DFT results

Task: estimate the DFT-LDA result for a neutral Ga vacancy (site 2 of 4) in Ga6SbBi5 (Pmm2) (24-atom cell).
Answer: density of states within about 0.4 eV of the Fermi level 0.358 states/eV per atom

Task: estimate the DFT (PBE) result for a substitutional bismuth impurity at the germanium site (Bi_Ge) in PtPdGeSi (P2₁/m) (1 in 8).
Answer: density of states within about 0.4 eV of the Fermi level 0.291 states/eV per atom

Task: estimate the r2SCAN+rVV10 result for LiTi3Se6 (P-3m1).
Answer: density of states within about 0.4 eV of the Fermi level 0.380 states/eV per atom

Task: estimate the DFT (r2SCAN) result for tetragonal HfH₂.
Answer: density of states within about 0.4 eV of the Fermi level 0.185 states/eV per atom

Task: estimate the DFT (PBEsol) result for a neutral Te-on-Cd antisite (next to 2 Se and 2 Te) in Cd3SeTe2 (C2) (24-atom cell).
Answer: density of states within about 0.4 eV of the Fermi level 0.074 states/eV per atom

Q: What does DFT (PBEsol) give for Si₅C (P6̄m2)?
A: The density of states within about 0.4 eV of the Fermi level is 0.164 states/eV per atom.

Task: estimate the DFT (PBEsol) result for a neutral Ru vacancy in Fe7Ru (Im-3m) (32-atom cell).
Answer: density of states within about 0.4 eV of the Fermi level 1.021 states/eV per atom, spin polarisation near the Fermi level 22.80 % and largest spin moment on one atom 2.461 μB

Q: What does rev-vdW-DF2 give for a substitutional silicon impurity at the carbon site (Si_C) in Ti₂CGe MAX phase (25% Si)?
A: The density of states within about 0.4 eV of the Fermi level is 0.553 states/eV per atom.